Simulation summary

TlInSeBr6 (I-4, No. 82) / DFT (LDA) / transverse speed of sound in a polycrystal 1.103 km/s / elastic Debye temperature 121.7 K
GaAl3As3Sb (Amm2, No. 38) / HISS / transverse speed of sound in a polycrystal 3.230 km/s / elastic Debye temperature 369.2 K
Ca2Rh3Li (R-3m, No. 166) / DFT-PBEsol / transverse speed of sound in a polycrystal 2.248 km/s / elastic Debye temperature 290.8 K
TiW (Cmmm) / DFT-PBEsol / transverse speed of sound in a polycrystal 2.213 km/s / elastic Debye temperature 297.1 K
Nb3CON (Imm2) / MACE-MPA-0 (machine-learned potential) (remark: doubtful: it relaxed to a cell whose proportions differ from the given one's by over 8%) / transverse speed of sound in a polycrystal 3.163 km/s / elastic Debye temperature 466.5 K
MgZn7S4O4 (Cm, No. 8) / DFT-PBEsol / transverse speed of sound in a polycrystal 2.717 km/s / elastic Debye temperature 366.6 K
CuAgAl2Te4 (I-4, No. 82) / DFT-PBEsol / transverse speed of sound in a polycrystal 1.986 km/s / elastic Debye temperature 217.3 K
BaSr3Cd2Sb4 (Cm, No. 8) / SevenNet-0 (machine-learned potential) (remark: doubtful: it relaxed to a cell whose proportions differ from the given one's by over 8%) / transverse speed of sound in a polycrystal 1.384 km/s / elastic Debye temperature 139.3 K
Nb3MoW2Ru3Ni3 (P-1, No. 2) / SevenNet-l3i5 (machine-learned potential) (remark: doubtful: it relaxed to a cell whose proportions differ from the given one's by over 8%) / transverse speed of sound in a polycrystal 1.679 km/s / elastic Debye temperature 231.1 K
Ti3V2WRh3Ga3 (Imm2, No. 44) / MACE-MPA-0 (machine-learned potential) / transverse speed of sound in a polycrystal 3.094 km/s / elastic Debye temperature 423.2 K
K3Lu3Se4S2 (C2/m, No. 12) / PET-MAD-S 1.6 (machine-learned potential) / transverse speed of sound in a polycrystal 2.232 km/s / elastic Debye temperature 245.4 K
Cd3PbS4 (Pm-3m, No. 221) / DFT (LDA) / transverse speed of sound in a polycrystal 2.333 km/s / elastic Debye temperature 282.5 K